First-principles data

[ωB97X-D3(BJ)] the reactant complex of the gas-phase protolysis HfF4 + CH3CH2OH → Hf(CH3CH2O)F3 + HF, singlet: H-F distance (bond that the reaction forms) = 2.46 Å, H-F Mayer bond order (bond that the reaction forms) = 0.00
[ωB97X-D3(BJ)] reactant complex (RC) of the protolysis Ir(OH)2F4(g) + H2O(g) → Ir(OH)3F3(g) + HF(g), quartet state: H-F distance (bond that the reaction forms) = 2.15 Å, H-F Mayer bond order (bond that the reaction forms) = 0.00